Calculations on the (11-20) surface of Mg2Pb3S4Se in R-3m (4.0 Å film) with HSE yield a calculated VBM–CBM gap of 3.19 eV.
Calculations on orthorhombic BaIrS2 in No. 63 with HISS yield a calculated VBM–CBM gap of 0.00 eV.
Calculations on the (110) surface of Ta2Ir2AlSb in I-42d (8.6 Å film) with LDA yield a calculated VBM–CBM gap of 0.00 eV.
Calculations on the (10-10) surface of Sc4IrCu2Al in R-3m (4.0 Å film) with LDA yield a calculated VBM–CBM gap of 0.00 eV.
Calculations on a (110)-oriented surface of monoclinic Ca3Ga4Si2 in No. 12 (t_film = 7.8 Å) with r²SCAN yield a calculated VBM–CBM gap of 0.00 eV.
With HSE, we obtain for a (110)-oriented surface of tetragonal ordered Ta0.5Nb0.5Mo in No. 123 (t_film = 6.8 Å) a calculated VBM–CBM gap of 0.00 eV.
With GGA-PBEsol, we obtain for the (100) surface of AlB2As3 in I-4m2 (8.9 Å film) a calculated VBM–CBM gap of 0.00 eV.
Calculations on a (110)-oriented surface of orthorhombic B2NP in No. 26 (t_film = 5.0 Å) with HSE12 yield a calculated VBM–CBM gap of 3.50 eV.